Simulation summary

PET-OMAD-S (machine-learned potential) run on Sn3S (Pmm2, orthorhombic), (001) biaxial strain, ε = +3% finished: energy relative to the unstrained cell = 13.29 meV/atom, mean in-plane stress, positive in tension = 2.675 GPa